Calculated properties

DFT-r2SCAN gives Y₃TaS₇ (space group No. 63) an E_f of -1.92 eV atom⁻¹.
SevenNet-l3i5 (machine-learned potential) predicts that ordered Hg₀.₂Cd₀.₈Se₀.₂Te₀.₈ (space group No. 160) (under biaxial strain of +1.5% in the (0001) plane) has an E_strain of 3.139 meV per atom and a mean in-plane stress σ∥ (positive = tensile) of 0.935 GPa.